Simulation summary

## CuAl2 (space group I4/mcm), Rh impurity, element-rich limits at μi = μi(pure element) or where a vacancy formation energy reaches zero, other compounds neglected
RPBE on r2SCAN geometries results
remark: the same calculation in r2SCAN missed its lab check; this route is in doubt
equilibrium activation energy of diffusion by Al vacancies, from its most stable site (Cu-rich): 2.50 eV
equilibrium activation energy of diffusion by Al vacancies, from its most stable site (Al-rich): 3.41 eV

## Al3Sc (space group Pm-3m), Zn impurity, element-rich limits at μi = μi(pure element) or where a vacancy formation energy reaches zero, other compounds neglected
RPBE on r2SCAN geometries results
remark: the same calculation in r2SCAN missed its lab check
equilibrium activation energy of diffusion by Al vacancies, from its most stable site (Al-rich): 2.31 eV
equilibrium activation energy of diffusion by Al vacancies, from its most stable site (Sc-rich): 1.73 eV